Computed values

HISS run on a Si vacancy with added 2 H near the interface of Si3N4 on Si(001), 3.8 Å into the Si from interface 1 (remark: one site in one model; the defect moves or rebonds away from this site; includes a wider rearrangement of the stack; not checked against measurements) finished: E_bind(2 H) referenced to free atoms, positive for binding, q = 0 for both initial and final states = 5.78 eV, E_bind(2 H) referenced to free atoms, positive for binding, q = -2 for both initial and final states = 5.31 eV, binding energy (positive if bound) relative to 2 free H atoms (Fermi level at mid-gap of Si) = 5.78 eV, binding energy (positive if bound) relative to 2 free H atoms (Fermi level at the CBM of Si) = 5.50 eV
r2SCAN run on substitutional Ni on Si sites at the Σ11 (113)[11̄0] symmetric tilt grain boundary of fluorite-type NiSi₂, segregation site: Si, 1.3 Å from the GB plane, GB area per antisite atom 0.72 nm² (remark: not checked against measurements) finished: impurity segregation energy with respect to a substitutional lattice site in bulk NiSi₂ (negative if bound) = 0.66 eV
HSE06 ΔSCF on r2SCAN geometries run on HfZrO4 (space group Pc), F on O's site next to a vacancy of Zr, polar orthorhombic phase, Hf and Zr in alternate (001) planes, charge -3, on the O site with 2 Zr at 2.04 to 2.16 Å and 1 Hf at 2.13 Å, atom: Hf with 6 O at 2.02 to 2.26 Å and 1 F at 2.11 Å, 2.1 Å from the defect (remark: such values missed their lab check, which had only other elements; the frozen core may make Hf's shifts 10 to 20% too large) finished: Hf 4f core-level shift (CLS) referenced to the ideal bulk crystal = -0.13 eV
optB88-vdW//rev-vdW-DF2 run on Al(C2H5)(CH3) adsorbed on Al-terminated Al3Ti(110) (remark: the same calculation in rev-vdW-DF2 missed its lab check; some starts fell apart, so it may be short-lived) finished: formation energy relative to Al(s), CH₄(g) and H₂(g) = 1.04 eV
RPBE run on a 3-atom Rh cluster on bare TiN(111), ending in Ti, lowest form found, unreacted with the surface (remark: the same calculation in r2SCAN+rVV10 missed its lab check; the slab's magnetism may be an artefact) finished: formation energy per atom relative to the bulk metal = -0.84 eV, binding energy per atom relative to free atoms (positive = bound) = 5.82 eV
rev-vdW-DF2//r2SCAN+rVV10 run on NEt3 adsorbed on Si(100)-(2×1), with one Cl on each dimer atom, adsorbed without dissociation, 0.85/nm² (remark: not checked against measurements) finished: E_slab+ads − E_slab − E_ads,free = -0.40 eV
CCSD(T)//ωB97X-D3(BJ) run on gas-phase ion-pair formation e⁻ + ZrCl2(OEt) → ZrCl(OEt)⁺ + Cl⁻ + e⁻ (remark: not checked against measurements) finished: thermochemical onset at 0 K = 8.26 eV
ωB97M-V//PBE0-D3(BJ) run on gas-phase reaction Si3H8 + NH3 → SiH2(SiH3)(NH2) + SiH4 (remark: not checked against measurements) finished: ΔH(298 K) of reaction = -38.7 kJ mol⁻¹, reaction Gibbs free energy at 298 K and 1 bar = -39 kJ mol⁻¹, reaction Gibbs free energy at 500 K and 1 bar = -40 kJ mol⁻¹, reaction Gibbs free energy at 700 K and 1 bar = -41 kJ mol⁻¹